{"formula": "Lu4 N2 S3", "sg": "C2/m, #12", "xc": "HSE06", "theoretical least direct gap [eV]": 2.44}
{"formula": "ordered CuIn₀.₅Ga₀.₅S₂", "sg": "I-4, #82", "xc": "HSE06", "volume [Å³/atom]": 20.2}
{"formula": "ordered W₀.₅Mo₀.₅", "sg": "Fd-3m, #227", "xc": "r²SCAN", "formation energy [eV/atom]": 0.00}
{"formula": "magnesium indium telluride", "sg": "I-4, #82", "xc": "derived from HSE06, and from the study of doping limits (r2SCAN, against HSE06's band edges)", "span between the two doping limits [eV]": 0.88}
{"formula": "Cd2SnSiP4", "sg": "I-4", "case": "As on Sn's site", "xc": "the study of a defect (r2SCAN, against HSE06's band edges)", "defect's formation energy in mid-gap, under the growth that favours it [eV]": 1.34, "defect's formation energy in mid-gap on its cheapest site, under the growth that favours it [eV]": 1.34}
{"formula": "Cu3 S3 Y1", "sg": "R-3, #148", "case": "(0001) slab", "xc": "r²SCAN", "surface energy [J/m2]": 0.43}
{"formula": "Cl3 In1 Sn1", "sg": "R-3, #148", "xc": "r²SCAN", "electronic permittivity by r2SCAN": 4.45}
{"formula": "Na3Sr2TaO6", "sg": "Fddd", "case": "neutral O vacancy", "xc": "r²SCAN", "change of the net moment by a vacancy [μB]": 0.00}
{"formula": "ZnAlAsSe", "sg": "R3m", "xc": "r²SCAN", "change of the gap with temperature near 300 K at a fixed lattice, with r2SCAN's phonons [meV/K]": -0.431}
{"formula": "barium gadolinium niobate double perovskite", "sg": "I4/m, #87", "xc": "r²SCAN", "elongation of the equilibrium shape": 1.1, "flatness of the equilibrium shape": 1, "share of the equilibrium shape on its main form of face [%]": 23.6, "mean surface energy of the equilibrium shape [J/m²]": 1.10, "formation energy of a 5 nm particle [eV per atom]": -3.209, "sphericity of the equilibrium shape": 0.93}
{"formula": "Ge3 Pt9 Tb2", "sg": "C2/c, #15", "case": "(201) slab", "xc": "r²SCAN", "surface energy [J/m2]": 1.55}
{"formula": "Heusler Ni2NbGa", "sg": "Fm-3m", "xc": "r²SCAN", "shear modulus [GPa]": 49, "Young's modulus [GPa]": 137}
{"formula": "B32 In15 Ir32 Sc1", "sg": "C2/m, #12", "xc": "r²SCAN", "net magnetic moment [μB/atom]": 0.00}
{"formula": "Ni1 Os1", "sg": "P4/mmm, #123", "xc": "r²SCAN", "shear modulus [GPa]": 142, "Young's modulus [GPa]": 371}
{"formula": "Be2 N2 Sr1", "sg": "I4/mcm, #140", "xc": "r2SCAN+rVV10", "theoretical band gap [eV]": 2.34}
{"formula": "HgSbAs", "sg": "R3m", "xc": "r2SCAN+rVV10", "formation energy [eV/atom]": 0.07}